Calculated properties

r2SCAN meta-GGA predicts that Bi6SeO12 (R-3) has a lattice vibrational free energy at 50 K of 51 meV per atom, a lattice vibrational free energy at 100 K of 48 meV per atom, a lattice vibrational free energy at 200 K of 33 meV per atom, a lattice vibrational free energy at 298 K of 9 meV per atom, a lattice vibrational free energy at 600 K of -101 meV per atom and a lattice vibrational free energy at 1000 K of -305 meV per atom.
r2SCAN+U gives GaFeNiO4 (Imma) a lattice vibrational free energy at 50 K of 69 meV per atom, a lattice vibrational free energy at 100 K of 68 meV per atom, a lattice vibrational free energy at 200 K of 61 meV per atom, a lattice vibrational free energy at 298 K of 48 meV per atom, a lattice vibrational free energy at 600 K of -30 meV per atom and a lattice vibrational free energy at 1000 K of -189 meV per atom.
r2SCAN+U predicts that tavorite LiFe(SO4)F (P-1) has a lattice vibrational free energy at 50 K of 83 meV per atom, a lattice vibrational free energy at 100 K of 81 meV per atom, a lattice vibrational free energy at 200 K of 72 meV per atom, a lattice vibrational free energy at 298 K of 56 meV per atom, a lattice vibrational free energy at 600 K of -25 meV per atom and a lattice vibrational free energy at 1000 K of -186 meV per atom.
r2SCAN meta-GGA predicts that Bi2PtRuZr2 (I-42d) has a lattice vibrational free energy at 50 K of 26 meV per atom, a lattice vibrational free energy at 100 K of 21 meV per atom, a lattice vibrational free energy at 200 K of -1 meV per atom, a lattice vibrational free energy at 298 K of -34 meV per atom, a lattice vibrational free energy at 600 K of -180 meV per atom and a lattice vibrational free energy at 1000 K of -433 meV per atom.
r2SCAN meta-GGA gives Y3BO3S3 (P-1) a lattice vibrational free energy at 50 K of 66 meV per atom, a lattice vibrational free energy at 100 K of 64 meV per atom, a lattice vibrational free energy at 200 K of 53 meV per atom, a lattice vibrational free energy at 298 K of 33 meV per atom, a lattice vibrational free energy at 600 K of -63 meV per atom and a lattice vibrational free energy at 1000 K of -245 meV per atom.
r2SCAN meta-GGA gives RuSrTeO6 (P312) a lattice vibrational free energy at 50 K of 67 meV per atom, a lattice vibrational free energy at 100 K of 65 meV per atom, a lattice vibrational free energy at 200 K of 55 meV per atom, a lattice vibrational free energy at 298 K of 38 meV per atom, a lattice vibrational free energy at 600 K of -50 meV per atom and a lattice vibrational free energy at 1000 K of -223 meV per atom.
r2SCAN+rVV10 gives CrGeSe3 (R-3) a lattice vibrational free energy at 50 K of 32 meV per atom, a lattice vibrational free energy at 100 K of 29 meV per atom, a lattice vibrational free energy at 200 K of 10 meV per atom, a lattice vibrational free energy at 298 K of -19 meV per atom, a lattice vibrational free energy at 600 K of -151 meV per atom and a lattice vibrational free energy at 1000 K of -385 meV per atom.
r2SCAN meta-GGA predicts that La2MgGeO6 (R-3) has a lattice vibrational free energy at 50 K of 63 meV per atom, a lattice vibrational free energy at 100 K of 62 meV per atom, a lattice vibrational free energy at 200 K of 52 meV per atom, a lattice vibrational free energy at 298 K of 35 meV per atom, a lattice vibrational free energy at 600 K of -55 meV per atom and a lattice vibrational free energy at 1000 K of -229 meV per atom.
r2SCAN+rVV10 predicts that MnBaS2 (Cmcm) has a lattice vibrational free energy at 50 K of 31 meV per atom, a lattice vibrational free energy at 100 K of 26 meV per atom, a lattice vibrational free energy at 200 K of 6 meV per atom, a lattice vibrational free energy at 298 K of -25 meV per atom, a lattice vibrational free energy at 600 K of -164 meV per atom and a lattice vibrational free energy at 1000 K of -407 meV per atom.
r2SCAN meta-GGA predicts that MoMn2P12 (C2/c) has a lattice vibrational free energy at 50 K of 61 meV per atom, a lattice vibrational free energy at 100 K of 61 meV per atom, a lattice vibrational free energy at 200 K of 54 meV per atom, a lattice vibrational free energy at 298 K of 40 meV per atom, a lattice vibrational free energy at 600 K of -41 meV per atom and a lattice vibrational free energy at 1000 K of -206 meV per atom.
r2SCAN meta-GGA predicts that thenardite (Na2SO4) (Fddd) has a lattice vibrational free energy at 50 K of 81 meV per atom, a lattice vibrational free energy at 100 K of 79 meV per atom, a lattice vibrational free energy at 200 K of 68 meV per atom, a lattice vibrational free energy at 298 K of 50 meV per atom, a lattice vibrational free energy at 600 K of -38 meV per atom and a lattice vibrational free energy at 1000 K of -207 meV per atom.
r2SCAN meta-GGA gives HfAg6F12 (R-3) a lattice vibrational free energy at 50 K of 32 meV per atom, a lattice vibrational free energy at 100 K of 27 meV per atom, a lattice vibrational free energy at 200 K of 4 meV per atom, a lattice vibrational free energy at 298 K of -29 meV per atom, a lattice vibrational free energy at 600 K of -172 meV per atom and a lattice vibrational free energy at 1000 K of -420 meV per atom.
r2SCAN+rVV10 predicts that In2BiSe4 (Imma) has a lattice vibrational free energy at 50 K of 18 meV per atom, a lattice vibrational free energy at 100 K of 10 meV per atom, a lattice vibrational free energy at 200 K of -21 meV per atom, a lattice vibrational free energy at 298 K of -63 meV per atom, a lattice vibrational free energy at 600 K of -237 meV per atom and a lattice vibrational free energy at 1000 K of -528 meV per atom.
r2SCAN meta-GGA gives Cs3AsO4 (Pnma) a lattice vibrational free energy at 50 K of 46 meV per atom, a lattice vibrational free energy at 100 K of 40 meV per atom, a lattice vibrational free energy at 200 K of 16 meV per atom, a lattice vibrational free energy at 298 K of -16 meV per atom, a lattice vibrational free energy at 600 K of -155 meV per atom and a lattice vibrational free energy at 1000 K of -395 meV per atom.
r2SCAN meta-GGA gives InSiP3 (Pnma) a lattice vibrational free energy at 50 K of 49 meV per atom, a lattice vibrational free energy at 100 K of 47 meV per atom, a lattice vibrational free energy at 200 K of 33 meV per atom, a lattice vibrational free energy at 298 K of 11 meV per atom, a lattice vibrational free energy at 600 K of -96 meV per atom and a lattice vibrational free energy at 1000 K of -295 meV per atom.
r2SCAN meta-GGA gives Cu5Ge (Cmmm) a lattice vibrational free energy at 50 K of 28 meV per atom, a lattice vibrational free energy at 100 K of 25 meV per atom, a lattice vibrational free energy at 200 K of 5 meV per atom, a lattice vibrational free energy at 298 K of -25 meV per atom, a lattice vibrational free energy at 600 K of -162 meV per atom and a lattice vibrational free energy at 1000 K of -403 meV per atom.
r2SCAN+U predicts that LiFeGe2O6 (C2/c) has a lattice vibrational free energy at 50 K of 74 meV per atom, a lattice vibrational free energy at 100 K of 73 meV per atom, a lattice vibrational free energy at 200 K of 66 meV per atom, a lattice vibrational free energy at 298 K of 52 meV per atom, a lattice vibrational free energy at 600 K of -27 meV per atom and a lattice vibrational free energy at 1000 K of -185 meV per atom.
r2SCAN meta-GGA predicts that PdCa4O6 (R-3c) has a lattice vibrational free energy at 50 K of 59 meV per atom, a lattice vibrational free energy at 100 K of 58 meV per atom, a lattice vibrational free energy at 200 K of 49 meV per atom, a lattice vibrational free energy at 298 K of 32 meV per atom, a lattice vibrational free energy at 600 K of -56 meV per atom and a lattice vibrational free energy at 1000 K of -231 meV per atom.
r2SCAN+U gives Fe2K3O4 (Fdd2) a lattice vibrational free energy at 50 K of 47 meV per atom, a lattice vibrational free energy at 100 K of 45 meV per atom, a lattice vibrational free energy at 200 K of 31 meV per atom, a lattice vibrational free energy at 298 K of 8 meV per atom, a lattice vibrational free energy at 600 K of -102 meV per atom and a lattice vibrational free energy at 1000 K of -306 meV per atom.
r2SCAN meta-GGA gives Ba2(C3O3N3)(OCN) (P-1) a lattice vibrational free energy at 50 K of 114 meV per atom, a lattice vibrational free energy at 100 K of 112 meV per atom, a lattice vibrational free energy at 200 K of 101 meV per atom, a lattice vibrational free energy at 298 K of 85 meV per atom, a lattice vibrational free energy at 600 K of 6 meV per atom and a lattice vibrational free energy at 1000 K of -146 meV per atom.
r2SCAN meta-GGA predicts that NiCa2N2 (I4/mmm) has a lattice vibrational free energy at 50 K of 57 meV per atom, a lattice vibrational free energy at 100 K of 55 meV per atom, a lattice vibrational free energy at 200 K of 45 meV per atom, a lattice vibrational free energy at 298 K of 26 meV per atom, a lattice vibrational free energy at 600 K of -69 meV per atom and a lattice vibrational free energy at 1000 K of -252 meV per atom.
r2SCAN+rVV10 gives ZnIn2Se4 (I-4) a lattice vibrational free energy at 50 K of 25 meV per atom, a lattice vibrational free energy at 100 K of 19 meV per atom, a lattice vibrational free energy at 200 K of -5 meV per atom, a lattice vibrational free energy at 298 K of -40 meV per atom, a lattice vibrational free energy at 600 K of -191 meV per atom and a lattice vibrational free energy at 1000 K of -452 meV per atom.
r2SCAN+rVV10 gives SnHgTlKTe4 (I222) a lattice vibrational free energy at 50 K of 13 meV per atom, a lattice vibrational free energy at 100 K of 3 meV per atom, a lattice vibrational free energy at 200 K of -33 meV per atom, a lattice vibrational free energy at 298 K of -81 meV per atom, a lattice vibrational free energy at 600 K of -273 meV per atom and a lattice vibrational free energy at 1000 K of -587 meV per atom.
r2SCAN meta-GGA gives TlCuAsO4 (C2/c) a lattice vibrational free energy at 50 K of 62 meV per atom, a lattice vibrational free energy at 100 K of 58 meV per atom, a lattice vibrational free energy at 200 K of 43 meV per atom, a lattice vibrational free energy at 298 K of 19 meV per atom, a lattice vibrational free energy at 600 K of -89 meV per atom and a lattice vibrational free energy at 1000 K of -287 meV per atom.